Computed values

formula  symmetry  theory  optical dielectric constant (real part, 633 nm)  imaginary part of the dielectric function at 633 nm
NiPdAu₂  P4/mmm  DFT (r2SCAN)  -11  17
Ru₂MoGa  P4/mmm  DFT (r2SCAN)  7.8  30
Ta₅Si  Cmmm  DFT (r2SCAN)  -1.5  28
AgPb₂Cl₆  P4₂/mnm  r2SCAN+rVV10  3.2  0.87
Cu₃Au₂Zn₃  Pmmm  DFT (r2SCAN)  -12  4.3
Sc₄Ru₂CuIn  R-3m  DFT (r2SCAN)  4.7  13
ScPd₄Cu  Cmmm  DFT (r2SCAN)  2.8  23
Ca₂Ag₁₅In₂  R-3m  DFT (r2SCAN)  -18  6.4
LaY₃B₂₄  Cmmm  DFT (r2SCAN)  0.96  1.3
marcasite CrSb₂  -  DFT (r2SCAN)  12  27
ZnPt₂RhO₆  Cmmm  DFT (r2SCAN)  10  5.3
ScInSn2  P4/mmm  DFT (r2SCAN)  -14  18